First-principles data

Compound & Space group & System & Theory & Remark & Result \\
\hline
3R-MoS$_{2}$ & - & Bi at the Mo position & r2SCAN+rVV10 with HSE06 band edges & such peaks were too low in GaN; this method missed its lab check on levels & PL peak position for radiative electron capture by the 0 charge state 1.07 eV \\
GaAl3P4 & P-43m & Bi on Al's site, an ordered alloy & r2SCAN with HSE06 band edges & such peaks were too low in GaN & emission peak energy for radiative hole capture in charge state 0 1.17 eV \\
Ga$_{3}$AlP$_{4}$ & P-43m & Zn interstitial, alloy with ordered site occupancies & r2SCAN with HSE06 band edges & a lower state may be missing; the guest may have taken a host atom's site; such peaks were too low in GaN & emission peak energy for radiative hole capture in charge state 0 0.58 eV \\
Ge4Se3S & P-1 & interstitial Pt, an ordered alloy & r2SCAN+rVV10 with HSE06 band edges & a lower state may be missing; such peaks were too low in GaN & PL peak position for radiative electron capture by the +2 charge state 0.61 eV \\
MgZnO$_{2}$ & Pmc2$_{1}$ & Nb at the Zn position, alloy with ordered site occupancies & r2SCAN with HSE06 band edges & an unsure finite-size correction; such peaks were too low in GaN & emission peak energy for radiative hole capture in charge state +2 1.14 eV \\
GaAl$_{7}$N$_{8}$ & Cm & Ag interstitial, alloy with ordered site occupancies & r2SCAN with HSE06 band edges & a lower state may be missing; an unsure finite-size correction; such peaks were too low in GaN & PL peak position for radiative electron capture by the +2 charge state 4.00 eV \\
monoclinic As2Se3 & P21/c & Pt on As's site, on the 4e site with 3 Se neighbours at a mean 2.42 Å & r2SCAN+rVV10 with HSE06 band edges & such peaks were too low in GaN & emission peak energy for radiative hole capture in charge state -1 0.76 eV \\
Ga$_{7}$AlAs$_{8}$ & F-43m & C at the Al position, alloy with ordered site occupancies & r2SCAN with HSE06 band edges & a charge may not be stable; such peaks were too low in GaN; this method missed its lab check on levels & emission peak energy for radiative hole capture in charge state 0 0.91 eV \\
cristobalite-like GeSe$_{2}$ & I-42d & Be at the Ge position & r2SCAN+rVV10 with HSE06 band edges + a polaron self-interaction correction & a charge may not be stable; such peaks were too low in GaN & PL peak position for radiative electron capture by the -1 charge state 0.63 eV \\
galena (PbS) & Fm-3m & B on S's site & r2SCAN+rVV10 with HSE06 band edges & such peaks were too low in GaN; this method missed its lab check on levels & PL peak position for radiative electron capture by the -2 charge state 0.33 eV \\
stibnite (Sb$_{2}$S$_{3}$) & - & Si at the S position, Wyckoff position 4c, coordinated by 3 Sb at an average distance of 2.75 Å & r2SCAN+rVV10 with HSE06 band edges & such peaks were too low in GaN & emission peak energy for radiative hole capture in charge state -2 0.56 eV \\
Al$_{7}$BN$_{8}$ & Cm & C interstitial, alloy with ordered site occupancies & r2SCAN with HSE06 band edges & a lower state may be missing; such peaks were too low in GaN & PL peak position for radiative electron capture by the +2 charge state 1.69 eV \\
MgZnSe$_{2}$ & P-4m2 & P at the Se position, alloy with ordered site occupancies & r2SCAN+rVV10 with HSE06 band edges & such peaks were too low in GaN; this method missed its lab check on levels & PL peak position for radiative electron capture by the 0 charge state 1.49 eV \\
Si$_{2}$CN$_{4}$ & Aea2 & Au at the Si position & r2SCAN with HSE06 band edges & such peaks were too low in GaN & PL peak position for radiative electron capture by the -1 charge state 2.29 eV \\